Calculated properties

With r²SCAN+rVV10, we obtain for Mo(110) slab, initially bare, with N surface coverage of 14.3 atoms per square nanometre (0.84 nm² cell) (remark: a rebuilt layer, which a real surface needn't reach; from a provisional projection) a mean ICOHP per N–Mo bond, added N with 3 Mo neighbours of -5.54 eV and a mean nitrogen–molybdenum bond order (ICOBI) for added nitrogen bound to 3 Mo of 0.83.